Simulation summary

| compound | symmetry | system | method | result |
|---|---|---|---|---|
| K₃SbS₃ | P2₁3 | - | the study of doping limits (r²SCAN+rVV10, against HSE06's band edges) | CBM energy minus n-type Fermi-level pinning energy 0.60 eV |
| Zn23Cr7TiSnN32 | Cm | (001) surface, no spin | r2SCAN | γ_surf 1.05 J/m^2 |
| Fe2Cr3O12 | C2/c | - | r²SCAN+U+rVV10 | average volume per atom 14.7 Å³ per atom |
| Na₃Ba₄CuTe₄F₄(112) surface | P-42m | - | r²SCAN+rVV10 | γ_surf 0.45 J/m^2 |
| Sc₂IrTe₆ | P-3m1 | - | r²SCAN+rVV10 | crystal density 6.90 g/cm³; E_hull (compound itself excluded from the hull) 120 meV per atom; E_coh 4.26 eV atom⁻¹; N(EF) 0.59 per eV per atom |
| SrCaBiTaO6 | R3 | - | r2SCAN | crystal density 7.00 g/cm³; E_hull (compound itself excluded from the hull) 16 meV per atom; E_coh 5.93 eV atom⁻¹ |
| LaTi₂₆Tc₂₇ | Pm-3m | - | r2SCAN | bulk modulus K 210 GPa |
| EuRhAsF | P4/nmm | - | r2SCAN | E_hull (compound itself excluded from the hull) -52 meV per atom; N(EF) 0.46 per eV per atom |